First-principles data

Q: What does DFT-r2SCAN give for TiPdSi2 in Pmn21?
A: The electronic density of states near the Fermi level (within about 0.2 eV) is 0.371 states/eV per atom.